Simulation summary

Pt6 Sc1 Zr1 (R-3m, no. 166); DFT (r2SCAN); volume: 16.0 Å³ per atom
Cu1 In1 Mg2 Se4 (Cm, no. 8); r²SCAN+rVV10 (remark: the crystal is unstable); energy given off on taking up O2: 7.06 eV per molecule
(201)-oriented C5 Nb5 Zr1 surface (C2/m, no. 12); DFT (r2SCAN); surface energy: 2.32 J/m²
Ag1 Nb1 O5 Ti1 (I4/mmm, no. 139); DFT (r2SCAN); calculated least direct gap: 1.66 eV
Co1 Li1 Mn2 O8 Zn2 (P43212, no. 96); r²SCAN+U; bulk modulus: 173 GPa
Au4 Bi2 S1 (Cmmm, no. 65); r²SCAN+rVV10; volume: 21.8 Å³ per atom
Co2PdAl4 (I4/mmm); DFT (r2SCAN); bulk modulus: 141 GPa
C1 Fe1 Nb2 (R-3m, no. 166); DFT (PBEsol); density: 7.96 g/cm³; energy above competing phases: 259 meV/atom; states at Fermi level: 0.58 per eV per atom
Ge1 S1 Se2 (P-1, no. 2); hybrid DFT (HSE06); calculated band gap: 2.15 eV
MgMnVO3 (P3m1); DFT (r2SCAN); net moment: 0.00 μB per atom
Cr3 O12 Si4 (C2, no. 5); r²SCAN+U+rVV10; density: 3.73 g/cm³; energy above competing phases: 56 meV/atom
N2 O3 Ti4 (Immm, no. 71); DFT (r2SCAN); density: 4.92 g/cm³; energy above competing phases: 4 meV/atom; cohesive energy: 6.71 eV/atom; states at Fermi level: 0.36 per eV per atom
Al1 Mg1 Sc1 Se4 (Imma, no. 74); hybrid DFT (HSE06); calculated least direct gap: 1.41 eV; calculated band gap with spin-orbit coupling: 1.27 eV
H6 Sr1 Ta2 (Fd-3m, no. 227); DFT (r2SCAN); bulk modulus: 110 GPa
α-bismuth telluride; rev-vdW-DF2; energy of formation: -0.22 eV per atom [measured: formation enthalpy -77.4 kJ/mol, or -0.16 eV/atom (298 K)]
YCu3AlTc3O12 (R-3); r²SCAN+U; gain of the lowest order found, collinear or not, over the try's own: 13.3 meV per magnetic atom; gain of a non-collinear order with the crystal held: 10.1 meV per magnetic atom; angle between the nearest spins that lie on no one line: 128 °; gain of a non-collinear order over the lowest collinear one: 13.3 meV per magnetic atom; gain of a non-coplanar order over the lowest flat or collinear one: 0.0 meV per magnetic atom; lead of the lowest order, collinear or not, over parallel spins: 120 meV per magnetic atom
Bi1 Nb6 Sb1 (Pm-3, no. 200); DFT (r2SCAN); energy of formation: -0.20 eV per atom
In5 Si2 (Cmcm, no. 63); DFT (PBEsol); density: 6.18 g/cm³; states at Fermi level: 0.35 per eV per atom
Mn1 Pd1 Pt1 (I4/mmm, no. 139); DFT (r2SCAN); calculated band gap: 0.00 eV
C1 N2 Zn5 (R-3m, no. 166); r²SCAN+rVV10; volume: 13.7 Å³ per atom
Fe1 O6 Sb3 (P-1, no. 2); r²SCAN+U+rVV10; energy of formation: -1.47 eV per atom
FrFe2Cl7 (P2/c); r²SCAN+U; calculated least direct gap: 2.15 eV
As1 K1 O5 Tc1 (Pna21, no. 33); DFT (r2SCAN); calculated band gap: 1.31 eV
CaMgO2 (Cmc21); DFT (r2SCAN); energy of formation: -3.01 eV per atom